When germanium incorporated on the yttrium sublattice in cubic yttria (charge -1, on the Y site with 6 O at 2.28 Å) is calculated with r2SCAN meta-GGA, the mean QTAIM charge q(Y) of 3 atoms 3.8 Å from the centre of the defect is 2.20 e, the mean QTAIM charge q(Y) of 2 atoms 3.9 Å from the centre of the defect is 2.20 e and the mean QTAIM charge q(Y) of 2 atoms 4.2 Å from the centre of the defect is 2.19 e.